{"formula": "quartz (silica)", "sg": "#154", "case": "point defect F_{O}, N↑ − N↓ equivalent to 1 μB at q = 0 and 0 μB at q = -1, higher-lying local minimum at q = -1", "xc": "r2SCAN + one-dimensional multiphonon theory with HSE06 coupling", "remark": "one charge is never the lowest (negative U); near or past the s-wave limit, so it only shows fast capture; such values missed their lab check badly, and real capture can be far faster", "direct NMP electron capture cross section, 300 K, charge state 0 [cm²]": 9.3e-14}
{"formula": "monoclinic HfO2", "sg": "P21/c", "case": "interstitial F, net spin 1 μB at charge 0 and 0 μB at charge -1, in a metastable form at charge 0", "xc": "DD-r2SCAN + one-dimensional multiphonon theory with HSE06 coupling", "remark": "the host also self-traps holes; from an extrapolated curve; near or past the s-wave limit, so it only shows fast capture; such values missed their lab check badly, and real capture can be far faster", "σ_p (direct multiphonon, 300 K, q = -1) [cm²]": 1.8e-13}
{"formula": "germanium-I", "case": "point defect Rh_{Ge}, total spin moment of 1 μB in the 0 charge state and 0 μB in the -1 charge state", "xc": "DD-r2SCAN + one-dimensional multiphonon theory with HSE06 coupling", "remark": "the carrier changes its orbital on the way; from an extrapolated curve; such values missed their lab check badly, and real capture can be far faster", "direct NMP electron capture cross section, 300 K, charge state 0 [cm²]": 3e-15}
{"formula": "beta-silicon nitride", "case": "point defect Ge_{N}, nitrogen site having 3 silicon neighbours, mean distance 1.73 Å, excess of spin-up over spin-down worth 1 μB at charge 0 and 0 μB at charge -1, charge -1 relaxed to a metastable form", "xc": "HISS + one-dimensional multiphonon theory with HSE06 coupling", "remark": "one charge is never the lowest (negative U); depends on where the coupling is taken; such values missed their lab check badly, and real capture can be far faster", "direct NMP electron capture cross section, 300 K, charge state 0 [cm²]": 1.6e-19}